Simulation summary

Within BEEF-vdW (Quantum ESPRESSO, free layers: 2, layers: 4), O* on the Pt monolayer of Pt/Os/Re(0001) with +4% applied strain is found to have a O adsorption energy at 1/4 ML of -0.899 eV, a O adsorption energy from 1/4 to 1/2 ML of -0.505 eV, a O adsorption energy from 1/2 to 1 ML of 0.339 eV and a upright O vibration at 1/4 ML of 401 cm⁻¹.
O-covered Pt(111) under a strain of +5% was studied in r2SCAN (our DFT code, four layers), where its O adsorption energy at 1/4 ML equals -1.67 eV, its O adsorption energy from 1/4 to 1/2 ML equals -1.28 eV, its O adsorption energy from 1/2 to 1 ML equals -0.262 eV and its change in work function at 1/4 ML equals 0.13 eV.
chemisorbed oxygen on Be(0001) was studied in PET-MAD (a learned potential), where its O adsorption energy at 1/4 ML equals -4.51 eV, its O adsorption energy from 1/4 to 1/2 ML equals -4.53 eV, its O adsorption energy from 1/2 to 1 ML equals -3.05 eV and its upright O vibration at 1/4 ML equals 477 cm⁻¹.
Within HSE06 (our DFT code), O* on the Rh monolayer of Rh/Pd/Ir(111) with +6% applied strain is found to have a O adsorption energy at 1/4 ML of -2.74 eV, a O adsorption energy from 1/4 to 1/2 ML of -1.93 eV and a change in work function at 1/4 ML of 0.33 eV.
Within PET-MAD (a learned potential), oxygen on a monolayer of W on Th(111) is found to have a O adsorption energy at 1/4 ML of -9.08 eV, a O adsorption energy from 1/4 to 1/2 ML of -4.42 eV, a O adsorption energy from 1/2 to 1 ML of -3.99 eV and a upright O vibration at 1/4 ML of 321 cm⁻¹.
Within PET-MAD (a learned potential), oxygen on a monolayer of Ni on Cu(111) at +1.4% strain is found to have a O adsorption energy at 1/4 ML of -3.98 eV, a O adsorption energy from 1/4 to 1/2 ML of -3.06 eV, a O adsorption energy from 1/2 to 1 ML of -1.43 eV and a upright O vibration at 1/4 ML of 495 cm⁻¹.
Within r2SCAN (VASP), oxygen on Re(0001) at +3% strain is found to have a O adsorption energy at 1/4 ML of -3.97 eV, a O adsorption energy from 1/4 to 1/2 ML of -3.89 eV, a change in work function at 1/4 ML of 0.022 eV and a upright O vibration at 1/4 ML of 528 cm⁻¹.
Within BEEF-vdW (VASP, free layers: 2, layers: 4), O-covered V(110) under a strain of +1% is found to have a O adsorption energy at 1/4 ML of -4.93 eV and a change in work function at 1/4 ML of -0.04 eV.
Within PET-MAD (a learned potential), oxygen on Ru(0001) at +6% strain is found to have a O adsorption energy at 1/4 ML of -4.07 eV, a O adsorption energy from 1/4 to 1/2 ML of -3.55 eV, a O adsorption energy from 1/2 to 1 ML of -2.92 eV and a upright O vibration at 1/4 ML of 458 cm⁻¹.
Within BEEF-vdW (VASP, free layers: 2, k points: 12, layers: 5), O-covered Co(0001) under a strain of -3% is found to have a O adsorption energy at 1/4 ML of -2.28 eV, a O adsorption energy from 1/4 to 1/2 ML of -1.36 eV and a change in work function at 1/4 ML of 0.77 eV.
O-covered Nb(110) under a strain of +1.7% was studied in PET-MAD (a learned potential), where its O adsorption energy at 1/4 ML equals -5.90 eV, its O adsorption energy from 1/4 to 1/2 ML equals -5.75 eV, its O adsorption energy from 1/2 to 1 ML equals -5.23 eV and its upright O vibration at 1/4 ML equals 477 cm⁻¹.
oxygen on Ir(111) at -2% strain was studied in the mean of r2SCAN and BEEF-vdW, where its O adsorption energy at 1/4 ML equals -1.48 eV, its O adsorption energy from 1/4 to 1/2 ML equals -1.17 eV, its O adsorption energy from 1/2 to 1 ML equals 0.0154 eV, its change in work function at 1/4 ML equals 0.30 eV, its upright O vibration at 1/4 ML equals 507 cm⁻¹ and its energy of swapping the top two layers under oxygen equals 0.00 eV/atom.
O-covered Os(0001) under a strain of +5% was studied in the mean of r2SCAN and BEEF-vdW, where its O adsorption energy at 1/4 ML equals -2.86 eV, its O adsorption energy from 1/4 to 1/2 ML equals -2.23 eV, its O adsorption energy from 1/2 to 1 ML equals -1.81 eV, its change in work function at 1/4 ML equals 0.00 eV, its upright O vibration at 1/4 ML equals 441 cm⁻¹ and its energy of swapping the top two layers under oxygen equals 0.00 eV/atom.
oxygen on a monolayer of Pd on Ru(0001) at +0.8% strain was studied in RPA (VASP), where its O adsorption energy at 1/4 ML equals -0.901 eV, its O adsorption energy from 1/4 to 1/2 ML equals -0.0753 eV and its O adsorption energy from 1/2 to 1 ML equals 1.26 eV.
Within the mean of r2SCAN and BEEF-vdW, atomic oxygen on the Ir monolayer supported on Pt/Pd(111) is found to have a O adsorption energy at 1/4 ML of -2.16 eV, a upright O vibration at 1/4 ML of 456 cm⁻¹ and an energy of swapping the top two layers under oxygen of 0.25 eV/atom.
O* on the Re monolayer of Re/Pt/Au(111) with +2% applied strain was studied in r2SCAN (VASP, free layers: 2, layers: 4), where its O adsorption energy at 1/4 ML equals -6.04 eV, its O adsorption energy from 1/4 to 1/2 ML equals -2.97 eV, its O adsorption energy from 1/2 to 1 ML equals -3.25 eV and its upright O vibration at 1/4 ML equals 288 cm⁻¹.
O* on the Mo monolayer of Mo/Cu/Pt(111) with -2.5% applied strain was studied in PET-MAD (a learned potential), where its O adsorption energy at 1/4 ML equals -5.37 eV, its O adsorption energy from 1/4 to 1/2 ML equals -5.10 eV, its O adsorption energy from 1/2 to 1 ML equals -4.61 eV and its upright O vibration at 1/4 ML equals 512 cm⁻¹.
Within PET-MAD (a learned potential), O/Pt/Pt/Al(111) is found to have a O adsorption energy at 1/4 ML of -2.09 eV, a O adsorption energy from 1/4 to 1/2 ML of -1.34 eV, a O adsorption energy from 1/2 to 1 ML of 0.00914 eV and a upright O vibration at 1/4 ML of 417 cm⁻¹.
oxygen on Mo(110) at +3% strain was studied in PET-MAD (a learned potential), where its O adsorption energy at 1/4 ML equals -5.08 eV, its O adsorption energy from 1/4 to 1/2 ML equals -4.90 eV, its O adsorption energy from 1/2 to 1 ML equals -4.31 eV and its upright O vibration at 1/4 ML equals 453 cm⁻¹.
O-covered W(110) under a strain of -4% was studied in BEEF-vdW (VASP, free layers: 2, layers: 4, spin orbit: False), where its O adsorption energy at 1/4 ML equals -3.91 eV and its O adsorption energy from 1/4 to 1/2 ML equals -3.77 eV.
Within PET-MAD (a learned potential), O adsorbed on monolayer Ru on Ir(111) under -4% strain is found to have a O adsorption energy at 1/4 ML of -3.42 eV, a O adsorption energy from 1/4 to 1/2 ML of -3.26 eV, a O adsorption energy from 1/2 to 1 ML of -2.01 eV and a upright O vibration at 1/4 ML of 555 cm⁻¹.
Within the mean of r2SCAN and BEEF-vdW, oxygen on a monolayer of Pt on Ir(111) is found to have a O adsorption energy at 1/4 ML of -0.636 eV, a O adsorption energy from 1/4 to 1/2 ML of -0.0829 eV, a O adsorption energy from 1/2 to 1 ML of 1.02 eV, a change in work function at 1/4 ML of 0.40 eV, a upright O vibration at 1/4 ML of 452 cm⁻¹ and an energy of swapping the top two layers under oxygen of -0.071 eV/atom.
an O adlayer on a monolayer Pt film on the Au(111) substrate was studied in HSE06 (VASP), where its O adsorption energy at 1/4 ML equals -1.53 eV and its change in work function at 1/4 ML equals 0.018 eV.
Within r2SCAN (VASP, free layers: 2, k points: 12, layers: 4), chemisorbed oxygen on Ti/Zr(0001) capped with one monolayer of Zr is found to have a O adsorption energy at 1/4 ML of -6.21 eV, a O adsorption energy from 1/4 to 1/2 ML of -6.07 eV, a O adsorption energy from 1/2 to 1 ML of -5.30 eV, a change in work function at 1/4 ML of -0.26 eV and a upright O vibration at 1/4 ML of 437 cm⁻¹.
chemisorbed oxygen on Co/Ni(111) capped with one monolayer of Ni was studied in BEEF-vdW (VASP), where its O adsorption energy at 1/4 ML equals -1.97 eV, its O adsorption energy from 1/4 to 1/2 ML equals -0.976 eV and its O adsorption energy from 1/2 to 1 ML equals 0.557 eV.
an O adlayer on a monolayer Tc film on the Ir(111) substrate was studied in the mean of r2SCAN and BEEF-vdW, where its O adsorption energy at 1/4 ML equals -3.74 eV, its O adsorption energy from 1/4 to 1/2 ML equals -3.42 eV, its O adsorption energy from 1/2 to 1 ML equals -3.01 eV, its change in work function at 1/4 ML equals 0.0064 eV, its upright O vibration at 1/4 ML equals 504 cm⁻¹ and its energy of swapping the top two layers under oxygen equals 0.45 eV/atom.
O adsorbed on monolayer Co on Cu(111) under +3% strain was studied in r2SCAN (VASP), where its O adsorption energy at 1/4 ML equals -3.40 eV, its O adsorption energy from 1/4 to 1/2 ML equals -2.21 eV, its O adsorption energy from 1/2 to 1 ML equals -2.15 eV and its change in work function at 1/4 ML equals -0.01 eV.
Within r2SCAN (our DFT code), O* on the Re monolayer of Re/Zn/Pd(111) with -2% applied strain is found to have a O adsorption energy at 1/4 ML of -3.62 eV, a O adsorption energy from 1/4 to 1/2 ML of -3.59 eV, a O adsorption energy from 1/2 to 1 ML of -3.34 eV and a upright O vibration at 1/4 ML of 574 cm⁻¹.
chemisorbed oxygen on Ni(111) was studied in r2SCAN (our DFT code, four layers), where its O adsorption energy at 1/4 ML equals -2.61 eV, its O adsorption energy from 1/4 to 1/2 ML equals -1.65 eV, its O adsorption energy from 1/2 to 1 ML equals -0.0458 eV, its change in work function at 1/4 ML equals 0.90 eV and its upright O vibration at 1/4 ML equals 512 cm⁻¹.
Within PET-MAD (a learned potential), O adsorbed on monolayer Al on Re(0001) under +6.5% strain is found to have a O adsorption energy at 1/4 ML of -5.58 eV, a O adsorption energy from 1/4 to 1/2 ML of -5.42 eV, a O adsorption energy from 1/2 to 1 ML of -6.18 eV and a upright O vibration at 1/4 ML of 281 cm⁻¹.
atomic oxygen on the Cu monolayer supported on Zn/Cr(110) was studied in r2SCAN (VASP), where its O adsorption energy at 1/4 ML equals -2.08 eV, its O adsorption energy from 1/4 to 1/2 ML equals -0.33 eV, its O adsorption energy from 1/2 to 1 ML equals 1.15 eV, its change in work function at 1/4 ML equals 0.11 eV and its upright O vibration at 1/4 ML equals 394 cm⁻¹.
oxygen on a monolayer of Al on Ta(110) was studied in the mean of r2SCAN and BEEF-vdW, where its O adsorption energy at 1/4 ML equals -4.42 eV, its upright O vibration at 1/4 ML equals 338 cm⁻¹ and its energy of swapping the top two layers under oxygen equals 0.45 eV/atom.